Relaxed structures from a DFT study of these cases:
- C on O's site with added H near the interface of amorphous Al2O3 on amorphous InGaZn4O7
- C on O's site near the interface of amorphous Al2O3 on amorphous InGaZn4O7

They can include metastable forms and reference structures, such as a clean host or a free molecule. Learned potentials proposed many of the starting structures, and made any amorphous part.

A periodic cell (Al52CGa11HIn11O154Zn44, charge +3), relaxed in r2SCAN:
274
Lattice="11 0 0 0 11 0 0 0 25.5228" pbc="T T T"
O 2.224 0.365 0.007
Zn 3.637 4.443 0.043
Al 3.665 1.395 0.051
Zn 0.59 1.357 0.22
O 5.598 3.975 0.16
O 8.585 7.763 0.169
Al 10.725 4.605 0.368
Zn 2.275 7.009 0.397
Zn 10.543 7.919 0.404
Zn 5.125 8.664 0.395
Ga 6.681 0.521 0.519
O 7.032 9.749 0.603
In 7.574 5.822 0.651
O 3.245 8.87 0.799
Zn 8.651 2.331 1.411
O 3.019 5.618 1.439
O 6.045 7.212 1.43
O 3.986 1.92 1.708
O 10.441 1.566 1.835
O 6.912 1.384 2.127
O 7.781 4.002 2.055
O 0.9 7.618 2.057
In 7.765 8.457 2.138
O 10.868 4.49 2.159
In 5.735 3.205 2.267
Zn 4.495 6.527 2.367
Zn 1.381 5.712 2.57
O 8.746 6.619 2.578
Zn 2.373 8.907 2.631
Zn 10.694 10.908 2.808
Ga 3.063 0.96 3.018
O 9.541 9.361 3.004
O 1.672 10.694 3.03
Zn 0.346 2.788 3.164
O 4.899 4.878 3.31
Zn 10.485 7.652 3.457
In 8.951 4.818 3.631
O 3.805 7.897 3.609
O 6.966 9.559 3.699
Zn 6.352 0.592 3.819
O 2.167 2.423 3.807
O 4.426 10.965 3.757
O 5.463 2.484 4.392
O 1.946 5.449 4.442
Zn 5.236 8.976 4.419
In 3.447 3.85 4.61
O 10.193 3.36 4.71
Ga 8.668 9.98 4.665
O 10.294 0.146 4.826
Zn 5.748 5.764 4.817
O 0.962 8.37 4.77
Zn 2.632 7.267 5.049
O 9.947 6.325 5.062
Zn 1.087 10.33 5.114
O 7.561 4.992 5.264
O 7.673 0.424 5.373
Zn 4.327 0.613 5.6
O 6.365 7.38 5.584
In 0.362 4.833 5.74
Zn 9.413 1.599 5.883
Ga 8.131 6.818 5.933
O 8.908 8.634 5.939
O 2.472 0.298 6.112
O 4.651 4.652 6.07
In 6.437 3.245 6.17
O 4.933 9.75 6.197
In 10.818 7.959 6.507
O 1.806 3.606 6.662
O 3.272 7.651 6.821
Zn 1.491 1.687 6.874
Zn 6.585 10.75 6.852
O 5.41 1.442 7.025
O 8.193 2.489 7.159
Zn 5.351 8.091 7.208
Zn 2.959 9.611 7.241
O 0.897 9.45 7.4
O 0.502 6.167 7.463
O 10.706 1.527 7.55
O 8.603 6.702 7.778
Zn 4.628 5.112 7.932
Zn 2.282 6.821 8.202
O 6.166 3.977 8.253
O 6.679 9.518 8.334
Zn 0.047 10.82 8.4
Zn 4.195 1.179 8.499
Ga 1.913 3.824 8.508
Zn 9.665 2.844 8.561
O 5.527 6.72 8.567
Zn 6.967 2.279 8.736
O 2.553 2.127 8.885
Zn 7.225 5.517 8.876
Zn 10.125 5.682 8.909
O 3.828 10.287 8.898
O 3.053 5.128 9.094
In 8.228 8.378 9.066
O 0.346 3.989 9.438
O 8.724 4.374 9.478
O 9.488 10.026 9.454
O 5.676 1.302 9.867
O 2.22 7.681 9.886
Zn 5.606 10.135 9.95
O 8.566 1.917 10.126
O 1.103 10.929 10.086
O 10.244 7.086 10.305
O 7.429 7.002 10.446
Zn 5.453 7.228 10.415
Ga 8.485 0.168 10.602
In 2.783 9.553 10.587
In 2.051 1.648 10.884
Zn 3.398 5.15 11.05
Ga 0.92 7.179 11.036
Zn 10.797 9.836 11.001
O 7.181 10.058 11.128
Ga 8.374 3.546 11.2
O 4.674 8.795 11.24
Ga 5.377 2.32 11.346
Zn 0.283 4.306 11.381
O 3.668 3.166 11.47
O 6.568 3.732 11.527
Zn 8.821 6.833 11.739
O 3.166 0.186 11.845
O 9.513 4.848 11.968
O 1.601 5.708 11.994
O 4.824 6.076 11.991
O 0.554 2.497 12.12
O 0.866 8.699 12.061
O 9.597 10.904 12.109
O 5.556 1.225 12.858
Ga 10.121 1.471 12.851
Zn 6.246 5.126 12.864
Zn 7.566 9.607 12.932
O 8.5 2.365 12.984
Zn 4.713 7.851 12.988
Al 3.978 0.489 13.347
O 8.877 8.15 13.303
Zn 3.968 3.489 13.445
Zn 10.763 8.559 13.682
Zn 9.563 5.375 13.837
O 2.939 7.562 13.809
O 7.688 5.847 13.862
Al 1.894 6.131 13.863
O 3.137 1.781 14.119
Ga 7.092 1.824 14.138
O 6.296 8.442 14.124
Zn 1.409 2.538 14.157
O 2.469 4.467 14.187
O 0.149 6.585 14.232
O 10.997 1.194 14.396
O 4.151 10.036 14.4
H 9.526 3.116 14.535
C 5.559 3.055 14.611
O 7.17 10.866 14.554
O 10.241 3.766 14.657
Al 7.738 7.402 14.785
O 1.122 9.569 14.795
Al 2.785 8.926 14.916
Al 5.781 9.835 15.261
Al 0.263 10.936 15.551
O 5.004 2.901 15.754
O 7.938 1.835 15.922
O 4.38 5.486 15.931
O 9.268 7.636 15.938
Al 2.763 4.571 16.026
O 1.857 6.159 15.998
O 9.633 10.328 16.011
Al 0.142 6.834 16.07
Al 8.047 0.088 16.167
O 1.474 3.251 16.203
O 6.76 6.8 16.178
Al 10.8 3.844 16.329
O 5.358 0.144 16.606
O 3.239 8.409 16.55
Al 5.971 5.352 16.7
O 6.833 9.233 16.689
O 10.327 5.461 16.824
O 0.938 0.564 16.961
O 7.483 4.388 17.033
O 0.423 8.271 17.144
Al 9.764 8.917 17.07
Al 4.957 1.747 17.164
Al 3.48 6.534 17.277
O 9.853 2.936 17.388
Al 1.651 1.993 17.51
Al 8.003 2.599 17.577
Al 8.768 5.441 17.709
O 3.073 4.713 17.815
Al 6.603 7.684 17.755
O 7.738 0.206 17.93
O 3.354 1.617 17.875
Al 2.015 8.71 17.888
Al 6.149 10.371 18.082
O 6.165 2.549 18.172
O 5.243 6.365 18.177
O 7.88 6.721 18.56
O 2.616 7.252 18.641
O 9.46 9.477 18.718
O 2.331 10.142 18.823
O 1.138 2.961 18.887
O 5.786 8.834 18.936
O 8.765 2.02 19.245
Al 10.225 3.11 19.223
O 9.255 4.659 19.243
Al 8.968 0.238 19.345
Al 3.402 0.473 19.286
O 5.173 0.281 19.363
Al 2.556 4.207 19.423
Al 5.796 3.167 19.779
O 1.218 5.315 20.046
Al 5.269 5.996 20
O 3.98 3.143 20.068
O 6.529 4.766 20.059
O 0.806 8.474 20.064
Al 10.067 8.575 20.099
O 10.721 0.314 20.258
Al 8.226 5.703 20.252
Al 2.109 6.988 20.331
Al 1.252 10.208 20.42
O 9.38 7.074 20.507
O 3.653 5.646 20.567
Al 5.013 8.719 20.57
O 7.774 10.796 20.614
O 2.483 0.517 20.796
Al 6.171 0.437 21.008
O 10.65 3.058 20.996
O 3.305 8.409 20.984
O 5.906 7.249 21.088
O 5.939 2.165 21.197
Al 0.68 4.41 21.445
Al 10.807 1.45 21.722
O 9.625 9.254 21.688
O 5.301 10.036 21.661
Al 4.224 2.713 21.866
O 2.304 3.776 22.046
O 8.428 5.622 22.083
O 1.882 6.657 22.126
Al 9.093 7.361 22.236
O 1.007 10.125 22.345
Al 8.446 10.489 22.276
O 9.275 1.149 22.535
Al 3.364 5.393 22.505
Al 2.4 0.37 22.603
O 4.009 1.193 22.768
O 4.776 4.161 22.792
Al 3.002 8.126 22.762
O 6.855 0.378 22.969
O 1.125 1.659 22.977
O 10.866 4.846 22.971
O 7.664 8.048 22.961
O 4.271 6.901 23.099
Al 6.025 7.29 23.063
O 10.497 7.538 23.311
O 7.615 3.429 23.385
Al 9.032 4.612 23.361
Al 10.673 9.365 23.394
Al 5.088 10.596 23.416
O 3.291 9.892 23.506
Al 7.937 1.708 23.55
Al 0.883 6.386 23.677
Al 1.71 3.31 23.806
O 9.003 9.984 23.938
Al 6.101 4.28 23.977
O 2.348 5.137 24.079
O 5.791 8.912 24.104
O 6.582 5.952 24.175
O 1.989 7.896 24.233
Al 7.733 8.921 24.58
O 3.112 2.788 24.747
Al 2.168 9.611 25.041
O 5.086 0.445 25.096
O 0.466 3.196 25.138
O 9.12 4.756 25.139
O 0.349 9.582 25.096
O 8.035 1.507 25.272
O 0.392 6.162 25.433

A periodic cell (Al52CGa11HIn11O154Zn44, charge +3), relaxed in r2SCAN:
274
Lattice="11 0 0 0 11 0 0 0 25.5228" pbc="T T T"
Al 3.691 1.392 0.045
Zn 3.658 4.441 0.048
Zn 0.615 1.359 0.193
O 5.617 3.967 0.167
O 8.607 7.755 0.178
Al 10.75 4.603 0.374
Zn 2.306 6.995 0.392
Zn 10.565 7.912 0.419
Zn 5.148 8.662 0.389
Ga 6.705 0.516 0.53
O 7.056 9.745 0.604
In 7.598 5.818 0.654
O 3.27 8.865 0.804
Zn 8.669 2.338 1.414
O 3.035 5.612 1.45
O 6.059 7.206 1.431
O 4.005 1.914 1.706
O 10.463 1.571 1.814
O 6.93 1.379 2.139
O 7.8 4.003 2.061
O 0.916 7.617 2.084
In 7.774 8.447 2.134
O 10.886 4.488 2.165
In 5.758 3.204 2.26
Zn 4.508 6.53 2.37
Zn 1.392 5.713 2.575
O 8.759 6.617 2.59
Zn 2.4 8.897 2.622
Zn 10.688 10.898 2.742
Ga 3.078 0.963 3.009
O 9.555 9.354 2.98
O 1.682 10.693 2.996
Zn 0.351 2.782 3.163
O 4.916 4.877 3.302
Zn 10.495 7.652 3.474
In 8.958 4.821 3.643
O 3.816 7.894 3.622
O 6.97 9.566 3.679
Zn 6.338 0.601 3.834
O 2.174 2.411 3.809
O 4.413 10.972 3.794
O 5.484 2.488 4.378
Zn 5.263 8.961 4.426
O 1.957 5.452 4.45
In 3.454 3.849 4.587
Ga 8.672 9.989 4.63
O 10.191 3.353 4.705
O 10.298 0.155 4.78
Zn 5.757 5.768 4.808
O 0.969 8.391 4.811
Zn 1.103 10.355 4.997
O 9.961 6.327 5.072
Zn 2.638 7.272 5.064
O 7.571 5.012 5.28
O 7.673 0.407 5.377
O 6.361 7.386 5.581
Zn 4.293 0.551 5.653
In 0.367 4.826 5.737
Zn 9.409 1.582 5.855
Ga 8.131 6.848 5.94
O 8.917 8.641 5.89
O 4.649 4.655 6.048
O 2.421 0.217 6.144
In 6.435 3.246 6.141
O 4.966 9.737 6.205
In 10.799 7.962 6.524
O 1.766 3.566 6.661
O 3.279 7.641 6.843
Zn 1.48 1.644 6.917
Zn 6.611 10.713 6.866
O 5.404 1.421 7.043
O 8.183 2.47 7.123
Zn 5.346 8.092 7.214
Zn 2.893 9.571 7.286
O 0.498 6.149 7.465
O 10.678 1.444 7.552
O 0.894 9.274 7.63
O 8.606 6.776 7.796
Zn 4.62 5.108 7.908
O 6.158 3.965 8.22
Zn 2.229 6.865 8.224
O 6.689 9.504 8.383
Zn 0.001 10.746 8.425
Zn 4.171 1.156 8.515
Zn 9.671 2.818 8.497
Ga 1.888 3.817 8.502
O 5.566 6.71 8.556
Zn 6.91 2.224 8.656
O 2.509 2.094 8.84
Zn 7.225 5.532 8.774
Zn 10.175 5.701 8.923
O 3.798 10.267 8.905
O 3.039 5.131 9.022
In 8.208 8.354 9.206
O 8.743 4.405 9.309
O 0.353 3.97 9.485
O 9.453 10.024 9.535
O 5.662 1.307 9.887
O 2.304 7.588 9.982
Zn 5.58 10.155 9.964
O 8.52 1.942 10.074
O 1.074 10.892 10.1
O 10.251 7.058 10.365
Zn 5.427 7.293 10.365
Ga 8.43 0.206 10.612
O 7.42 6.938 10.587
In 2.754 9.543 10.614
In 1.96 1.628 10.835
Ga 8.335 3.617 10.97
Zn 3.337 5.294 10.957
Ga 0.92 7.197 11.098
Zn 10.749 9.932 11.127
O 4.673 8.832 11.24
O 7.137 10.099 11.175
Ga 5.362 2.385 11.321
O 3.635 3.21 11.286
O 6.56 3.797 11.426
Zn 0.274 4.312 11.472
O 3.228 0.252 11.771
O 9.438 4.769 11.92
O 4.78 6.133 11.915
Zn 8.916 6.768 11.874
O 1.609 5.705 12.03
O 9.501 0.023 12.141
O 0.49 2.464 12.09
O 0.896 8.762 12.055
Zn 6.418 5.437 12.48
Ga 10.022 1.58 12.945
O 5.432 1.479 12.972
Zn 4.76 7.894 12.988
Zn 7.618 9.599 12.951
O 8.41 2.499 13.118
Zn 3.401 3.345 13.14
Al 3.914 0.529 13.345
O 8.918 8.159 13.336
Zn 10.835 8.565 13.739
Zn 9.052 4.436 13.847
O 7.692 5.786 13.827
O 3.025 7.611 13.818
Al 1.969 6.188 13.912
O 2.914 1.742 14.068
O 6.341 8.427 14.128
H 5.273 3.862 14.177
O 2.643 4.581 14.246
Ga 7.111 1.801 14.276
Zn 1.189 2.539 14.305
O 0.342 6.774 14.287
O 10.892 1.097 14.417
O 4.183 10.089 14.383
O 10.668 3.862 14.535
O 7.163 10.877 14.559
C 5.592 3.001 14.817
Al 7.848 7.357 14.786
O 1.193 9.632 14.822
Al 2.828 8.961 14.931
Al 5.795 9.823 15.257
Al 0.257 10.92 15.604
O 4.795 2.808 15.77
O 7.945 1.761 16.002
O 4.49 5.445 15.975
O 9.303 7.607 15.975
Al 2.876 4.538 16.067
O 1.983 6.148 16.091
Al 0.243 6.825 16.065
O 9.64 10.281 16.061
Al 8.041 0.001 16.234
Al 10.868 3.897 16.244
O 6.83 6.814 16.181
O 1.57 3.258 16.262
O 5.371 0.128 16.631
O 3.317 8.449 16.556
O 6.875 9.255 16.681
Al 6.056 5.383 16.753
O 10.419 5.485 16.856
O 0.917 0.589 17.004
O 7.561 4.396 17.012
Al 9.818 8.87 17.102
Al 4.958 1.704 17.249
O 0.491 8.272 17.152
O 9.918 3.004 17.345
Al 3.526 6.513 17.295
Al 1.664 2.002 17.548
Al 8.086 2.626 17.571
Al 8.859 5.455 17.704
Al 6.67 7.699 17.761
O 3.354 1.591 17.928
O 3.181 4.694 17.869
Al 2.083 8.713 17.878
O 7.751 0.152 17.997
Al 6.162 10.362 18.106
O 6.196 2.578 18.158
O 5.309 6.389 18.198
O 7.935 6.715 18.564
O 2.683 7.267 18.658
O 9.513 9.453 18.744
O 1.181 2.963 18.935
O 2.349 10.129 18.851
O 5.834 8.832 18.953
O 8.854 2.003 19.191
Al 10.289 3.126 19.198
O 9.289 4.652 19.247
Al 3.413 0.455 19.323
Al 9.014 0.219 19.351
O 5.195 0.296 19.368
Al 2.604 4.208 19.456
Al 5.827 3.169 19.78
Al 5.304 5.998 20.01
O 4.019 3.13 20.098
O 6.564 4.765 20.062
O 1.255 5.326 20.052
O 0.841 8.454 20.114
Al 10.107 8.558 20.127
O 10.755 0.3 20.29
Al 8.262 5.694 20.253
Al 2.139 6.995 20.339
O 9.418 7.057 20.528
Al 1.278 10.19 20.451
O 3.693 5.639 20.585
Al 5.052 8.713 20.584
O 7.825 10.811 20.638
O 2.507 0.498 20.83
Al 6.218 0.438 21.017
O 10.664 3.067 20.999
O 3.346 8.408 21.001
O 5.941 7.245 21.106
O 5.992 2.166 21.201
Al 0.7 4.416 21.443
Al 10.833 1.462 21.726
O 9.654 9.242 21.71
O 5.339 10.041 21.661
Al 4.279 2.702 21.879
O 2.321 3.787 22.052
O 8.448 5.612 22.092
O 1.916 6.657 22.138
Al 9.119 7.348 22.253
Al 8.49 10.495 22.292
O 1.041 10.11 22.384
Al 3.391 5.39 22.511
Al 2.426 0.366 22.629
O 9.311 1.155 22.56
O 4.045 1.189 22.783
O 4.804 4.154 22.806
Al 3.033 8.121 22.772
O 6.887 0.376 22.984
O 1.151 1.66 22.986
O 10.893 4.848 22.977
O 7.694 8.035 22.979
O 4.3 6.894 23.116
Al 6.053 7.283 23.072
O 10.521 7.53 23.332
O 7.64 3.425 23.399
Al 9.06 4.604 23.366
Al 10.7 9.355 23.414
Al 5.121 10.593 23.42
O 3.329 9.886 23.518
Al 7.964 1.707 23.564
Al 0.91 6.382 23.682
Al 1.734 3.315 23.803
Al 6.128 4.275 23.987
O 9.033 9.982 23.955
O 2.377 5.139 24.091
O 5.82 8.909 24.105
O 6.606 5.946 24.19
O 2.014 7.896 24.242
Al 7.76 8.916 24.586
O 3.133 2.787 24.749
Al 2.192 9.605 25.044
O 5.113 0.44 25.105
O 0.492 3.201 25.137
O 9.147 4.752 25.145
O 0.373 9.573 25.122
O 8.057 1.504 25.286
O 0.421 6.161 25.446
O 2.249 0.363 25.516

A periodic cell (Al52CGa11HIn11O154Zn44, charge +3), relaxed in r2SCAN:
274
Lattice="11 0 0 0 11 0 0 0 25.5228" pbc="T T T"
Al 3.692 1.391 0.022
Zn 3.621 4.419 0.034
Zn 0.624 1.377 0.178
O 5.579 3.933 0.162
O 8.623 7.766 0.189
Al 10.746 4.605 0.353
Zn 2.308 6.995 0.386
Zn 10.576 7.916 0.42
Zn 5.151 8.674 0.387
Ga 6.71 0.518 0.522
O 7.065 9.747 0.594
In 7.62 5.835 0.655
O 3.266 8.866 0.794
Zn 8.671 2.349 1.403
O 3.029 5.605 1.441
O 6.065 7.216 1.427
O 3.988 1.92 1.687
O 10.466 1.582 1.805
O 6.928 1.387 2.131
O 7.798 4.014 2.051
O 10.877 4.492 2.148
O 0.911 7.618 2.088
In 7.777 8.462 2.134
In 5.754 3.209 2.243
Zn 4.508 6.534 2.349
Zn 1.382 5.713 2.564
O 8.752 6.627 2.597
Zn 2.394 8.907 2.61
Zn 10.681 10.913 2.74
Ga 3.071 0.973 2.997
O 9.555 9.369 2.993
O 1.675 10.703 2.989
Zn 0.343 2.795 3.16
O 4.925 4.889 3.292
Zn 10.492 7.662 3.479
In 8.95 4.829 3.645
O 3.815 7.899 3.607
O 6.969 9.584 3.679
Zn 6.337 0.611 3.825
O 2.17 2.426 3.798
O 4.409 10.984 3.781
O 5.474 2.499 4.371
O 1.951 5.456 4.446
Zn 5.256 8.975 4.411
In 3.462 3.861 4.554
Ga 8.668 10.009 4.638
O 10.192 3.373 4.707
O 10.29 0.181 4.787
Zn 5.756 5.779 4.807
O 0.973 8.417 4.808
Zn 2.634 7.279 5.047
Zn 1.099 10.388 4.998
O 9.951 6.347 5.075
O 7.564 5.015 5.285
O 7.664 0.428 5.383
Zn 4.298 0.584 5.636
O 6.364 7.399 5.572
In 0.364 4.849 5.742
Zn 9.406 1.591 5.885
Ga 8.134 6.865 5.941
O 8.915 8.662 5.901
O 4.63 4.664 6.039
O 2.421 0.278 6.123
In 6.425 3.256 6.141
O 4.957 9.75 6.189
In 10.809 8.018 6.525
O 1.72 3.583 6.719
O 3.266 7.66 6.827
Zn 1.453 1.659 6.938
Zn 6.593 10.729 6.866
O 5.387 1.444 7.042
O 8.179 2.488 7.145
Zn 5.348 8.104 7.204
Zn 2.899 9.601 7.225
O 0.481 6.199 7.457
O 10.667 1.46 7.604
O 0.89 9.374 7.601
O 8.568 6.785 7.804
Zn 4.576 5.096 7.902
O 6.128 3.97 8.221
Zn 2.232 6.877 8.21
O 6.705 9.51 8.372
Zn 4.137 1.22 8.518
Zn 9.651 2.824 8.548
O 5.524 6.704 8.534
Zn 0.012 10.782 8.526
Ga 1.836 3.823 8.559
Zn 6.902 2.231 8.656
Zn 7.188 5.548 8.758
O 3.816 10.31 8.824
Zn 10.116 5.71 8.859
O 2.481 2.13 8.955
O 2.999 5.158 9.042
In 8.229 8.386 9.243
O 8.694 4.416 9.344
O 0.286 4.041 9.507
O 9.473 10.064 9.613
O 5.66 1.314 9.87
O 2.18 7.711 9.925
Zn 5.599 10.177 9.938
O 8.487 1.954 10.146
O 1.076 10.949 10.227
O 10.133 7.051 10.315
Zn 5.409 7.256 10.351
In 2.777 9.619 10.505
O 7.375 6.967 10.591
Ga 8.413 0.211 10.686
In 2.002 1.697 11.013
Ga 8.266 3.653 10.991
Zn 3.321 5.205 10.974
Ga 0.81 7.255 11.002
O 4.654 8.832 11.145
O 7.168 9.998 11.168
Ga 5.345 2.379 11.317
Zn 10.76 10.04 11.281
O 3.638 3.243 11.408
O 6.499 3.833 11.426
Zn 0.137 4.349 11.493
O 3.368 0.269 11.677
O 1.521 5.754 11.949
O 4.71 6.157 11.927
Zn 8.846 6.793 11.854
O 9.286 4.826 12.037
O 0.354 2.498 12.084
O 0.643 8.646 12.148
O 9.424 0.044 12.261
Zn 6.229 5.322 12.627
O 5.593 1.353 12.87
Zn 4.69 7.981 12.908
Ga 9.931 1.623 13.043
Zn 7.526 9.472 12.967
O 8.283 2.501 13.213
Al 3.984 0.597 13.282
Zn 3.812 3.493 13.367
O 8.78 7.957 13.527
Al 1.983 6.248 13.678
O 2.862 1.818 13.79
O 2.984 7.703 13.756
Zn 8.923 4.35 13.945
Zn 10.733 8.433 13.875
O 6.207 8.351 14.141
Ga 6.976 1.55 14.229
Zn 1.207 2.654 14.159
O 7.342 5.556 14.233
O 2.605 4.715 14.269
O 4.171 10.152 14.287
O 10.861 1.23 14.504
H 6.276 3.715 14.451
O 10.659 3.951 14.488
O 0.541 6.785 14.529
O 7.109 10.703 14.565
C 5.23 3.462 14.748
O 1.087 9.693 14.694
Al 2.747 9.109 14.825
Al 7.621 7.406 14.978
O 5.32 2.179 15.321
Al 5.658 9.746 15.328
Al 0.197 10.932 15.576
O 4.873 4.388 15.8
O 7.944 1.65 15.913
Al 6.547 5.081 15.901
O 9.609 10.117 15.978
Al 2.944 4.526 16.076
O 1.649 3.267 16.21
Al 10.932 3.895 16.187
O 6.409 6.746 16.214
Al 7.997 10.864 16.213
O 2.474 6.238 16.324
Al 0.757 6.742 16.264
O 8.997 7.337 16.306
O 3.261 8.884 16.462
O 6.87 9.118 16.635
O 5.389 0.013 16.682
O 7.941 4.398 16.713
O 10.727 5.488 16.917
O 0.964 0.528 16.965
Al 5.064 1.698 17.048
O 0.517 8.284 17.113
Al 9.788 8.748 17.102
O 10.07 2.892 17.255
Al 8.217 2.622 17.428
Al 1.715 1.968 17.483
Al 8.999 5.694 17.547
O 3.451 1.616 17.8
Al 3.491 6.34 17.82
Al 6.49 7.546 17.822
Al 2.13 8.928 17.788
O 3.282 4.581 17.929
O 7.777 0.062 17.969
O 6.288 2.599 18.009
Al 6.176 10.327 18.147
O 5.122 6.489 18.43
O 7.826 6.629 18.568
O 2.544 7.449 18.691
O 9.57 9.45 18.713
O 1.26 2.911 18.914
O 2.36 10.243 18.899
O 5.857 8.829 18.995
O 8.887 2.007 19.08
Al 10.337 3.139 19.111
O 9.355 4.689 19.072
Al 9.039 0.225 19.308
Al 3.466 0.596 19.329
O 5.24 0.319 19.392
Al 2.643 4.112 19.564
Al 5.898 3.092 19.67
O 6.596 4.687 20.046
O 1.27 5.358 19.998
O 4.064 2.973 20.087
Al 8.292 5.649 20.14
Al 5.346 5.918 20.114
Al 10.099 8.592 20.133
O 0.822 8.526 20.204
O 10.754 0.333 20.282
Al 2.026 7.098 20.365
O 9.428 7.061 20.466
Al 1.291 10.264 20.456
O 3.714 5.518 20.589
Al 5.062 8.665 20.598
O 7.87 10.829 20.617
O 2.531 0.56 20.85
O 10.65 3.106 20.929
Al 6.249 0.402 21.001
O 3.36 8.369 21.019
O 6.102 2.148 21.157
O 5.948 7.205 21.166
Al 0.653 4.48 21.399
Al 10.836 1.513 21.697
O 9.632 9.243 21.709
O 5.378 10.002 21.66
Al 4.449 2.632 21.859
O 2.256 3.831 21.979
O 8.462 5.586 22.012
O 1.903 6.648 22.127
Al 9.114 7.327 22.206
Al 8.517 10.529 22.281
O 1.036 10.157 22.398
Al 3.369 5.349 22.481
Al 2.44 0.391 22.634
O 9.325 1.19 22.554
O 4.108 1.162 22.779
O 4.808 4.113 22.794
Al 3.059 8.094 22.784
O 6.907 0.371 22.974
O 1.154 1.693 22.959
O 10.865 4.86 22.958
O 7.716 7.979 23.009
O 4.298 6.844 23.13
Al 6.061 7.255 23.088
Al 9.031 4.62 23.341
O 10.521 7.527 23.295
O 7.625 3.428 23.4
Al 10.702 9.353 23.398
Al 5.137 10.57 23.409
O 3.341 9.873 23.507
Al 7.969 1.716 23.558
Al 0.898 6.379 23.671
Al 1.721 3.32 23.752
O 9.039 9.992 23.945
Al 6.114 4.257 24.001
O 2.361 5.118 24.065
O 5.828 8.891 24.101
O 6.616 5.917 24.203
O 2.018 7.884 24.233
Al 7.779 8.91 24.575
O 3.118 2.771 24.707
Al 2.192 9.601 25.022
O 5.115 0.424 25.104
O 0.49 3.209 25.113
O 9.144 4.762 25.127
O 0.375 9.557 25.113
O 8.058 1.51 25.28
O 0.423 6.164 25.437
O 2.246 0.363 25.48
